{"formula": "Y4C7 (yttrium carbide)", "sg": "P2_1/c, #14", "xc": "hybrid DFT (HSE06)", "calculated bandgap energy [eV]": 1.18}
{"formula": "Ba2HoCu2CoO7", "sg": "Pmmm, #47", "xc": "r2SCAN+U", "atomic volume [Å3/atom]": 13.3}